{"formula": "tetragonal indium tantalate", "sg": "P-4m2, No. 115", "xc": "HSE06@PBE", "calculated direct gap E_g,dir [eV]": 5.029}
{"formula": "tetragonal Pd2GeSi", "sg": "P4/mmm, No. 123", "case": "under an applied pressure of 8 GPa", "xc": "rSCAN", "DOS within ~0.2 eV of E_F [states/eV per atom]": 0.418, "average Fermi velocity [10⁵ m/s]": 7.667}
{"formula": "TaNbW2C2N2", "sg": "Pmm2", "xc": "MACE-MPA-0 (machine-learned potential)", "mean atomic volume [Å3/atom]": 10.5}
{"formula": "tetragonal potassium tetrafluoroindate", "sg": "I-4m2, No. 119", "xc": "PBEsol", "lowest optical phonon frequency at Γ (imaginary shown as negative) [cm⁻¹]": -148.5}